Computed values

Compound, Case, Theory, Hirshfeld atomic spin population of carbon, Hirshfeld spin on the OH unit
gaseous CF3OH⁺, "doublet, cation of: trifluoromethanol", ωB97X-D3(BJ), 0.01, 0.96